Simulation summary

Q: What does hybrid DFT (HSE06) give for O vacancy near the amorphous HfO₂/amorphous SiO₂ interface (0.8 Å into the amorphous SiO2 from interface 1) (remark: one site in one model; shallow levels aren't counted; a nearby site is lower; a lower state of another sort isn't counted; includes a wider rearrangement of the stack)?
A: The equilibrium trap charge state with EF at Ev of a-HfO₂ is 2 e and the charge state of lowest formation energy at the conduction band minimum of amorphous HfO₂ is -2 e.

Q: What does TASK give for a near-interface O vacancy with added NH, for a-HfO₂ on a-Al₂O₃ (0.1 Å into the amorphous Al2O3 from interface 1) (remark: one site in one model; shallow levels aren't counted; the passivant doesn't stay bonded at the defect; includes a wider rearrangement of the stack; a more oxidized form may be more stable)?
A: The equilibrium trap charge state with EF at Ev of a-HfO₂ is 6 e and the charge state of lowest formation energy at the conduction band minimum of amorphous HfO₂ is -2 e.